DFT results

An O atom (bonded to 3 Ga; 2.46 Å from the defect) at an O vacancy (charge 0; the missing O was bonded to 1 Ga and 2 Zn; nearest metals Ga at 1.5 Å, Zn at 1.6 Å, Zn at 2.5 Å, Ga at 3.2 Å and Ga at 3.5 Å) in amorphous Ga-Zn oxide (Ga:Zn = 5:1) was studied in r2SCAN (remark: not checked against measurements; a learned potential made the glass; with the core hole its sign may differ), where its initial-state O 1s binding-energy shift (relative to its element's mean in the defect-free film) equals 0.16 eV and its initial-state O 1s binding-energy shift (relative to the same atom without the defect) equals -0.13 eV.
Within r2SCAN+rVV10, HfO2 in the tetragonal P42/nmc structure with Lu replacing 6.25% of the cations, charge-balanced by vacancies on 1.56% of the O sites (epitaxial constraint: polar phase (001), biaxial strain -2%, orientation of lowest energy for this phase, 1 SQS, Hf30Lu2O63) is found to have a mean Born effective charge of Lu of 3.94 e, a mean Born effective charge of Hf of 5.27 e and a mean Born effective charge of O of -2.63 e.
A surface Pd atom (bonded to 9 Pd, and to C of the adsorbate; 0.2 Å above the adsorbate-free surface's top heavy atom) beside the adsorbed product of the step AlMe3 → AlMe2* + Me* on clean Pd(111) (adsorbate coverage of 0.95 per nm²) was studied in RPBE ΔSCF on r2SCAN+rVV10 geometries (remark: its lab check passed, but had no case like this; the product may have lower forms), where its core-level Pd 3d5/2 binding energy (from the Fermi level, calibrated to one measured line) equals 335.79 eV and its core-level Pd 3d5/2 binding-energy shift (relative to the substrate's own line) equals 0.70 eV.
Within LAK on r2SCAN geometries, an O atom (bonded to 2 In, 1 Ga and 1 Zn; 2.77 Å from the defect) at an O vacancy with one H 3.7 Å away (charge -1; as H on metal; the missing O was bonded to 1 In, 1 Ga and 2 Zn; the metals nearest to the vacant site are Zn at 1.6 Å, In at 2.0 Å, In at 2.2 Å, Zn at 2.3 Å and Ga at 3.0 Å) in amorphous In-Ga-Zn oxide (In:Ga:Zn = 4:2:3) (remark: such values missed their lab check; a learned potential made the glass; it may ionize in a larger cell; metals trap two of the electrons, and in HSE06 such forms are almost never as stable as charge +1) is found to have a quadrupole coupling C_Q of ¹⁷O of 1.74 MHz.
Within r2SCAN, Li at the Ga position in cubic gallium aluminum phosphide (Ga3AlP4) [P-43m] (alloy with ordered site occupancies) is found to have a Bader charge of the Li atom (defect charge -1) of 0.85 e and a Bader charge of the Li atom (defect charge -2) of 0.85 e.
Within HSE06 on r2SCAN geometries, a Ga atom (bonded to 5 O at 1.85 to 2.29 Å) in amorphous ternary oxide containing gallium and zinc in a mole ratio of 1 to 5 (defect-free, melt-quenched sample 6) (remark: such values missed their lab check; a learned potential made the glass) is found to have a quadrupole coupling C_Q of ⁷¹Ga of -14.0 MHz.
Within PBEsol on HSE06 geometries, Y at the Zr position next to N at the O position in hafnium zirconium oxide (HfZrO4) [Pc] (polar orthorhombic phase, Hf and Zr in alternate (001) planes, charge +3, spin 1/2, on the O site with 1 Hf and 2 Zr at a mean 2.11 Å, about C1 symmetry, nucleus: Y with 7 O at 2.09 to 2.77 Å and 1 N at 2.35 Å, part of the defect, 2.35 Å from the atom with the most spin) is found to have a net spin on the atom (in its Voronoi cell) of 0.024 electrons.
Within PBEsol on HSE06 geometries, Cu on Si's site in 3C-SiC [F-43m] (3C polytype, charge -1, spin 1, about C3v symmetry, nucleus: Cu with 4 C at 1.99 to 2.02 Å, part of the defect and with the most spin) is found to have a net spin on the atom (in its Voronoi cell) of 0.492 electrons.